Calculated properties

[DD-RSH-CAM] tetragonal BaTiO3 (P4mm), Co on Ti's site (remark: the perfect host is probably unstable at 0 K; this charge state isn't settled): minimum Co–O interatomic distance in charge state +3 = 1.75 Å, magnitude of the Co displacement from its lattice site for defect charge +3 = 0.57 Å
[DD-RSH-CAM] ferroelectric orthorhombic zirconia, Co interstitial: minimum Co–O interatomic distance in charge state -2 = 2.00 Å
[DD-RSH-CAM] hafnon (hafnium silicate), Co interstitial: minimum Co–O interatomic distance in charge state -3 = 2.00 Å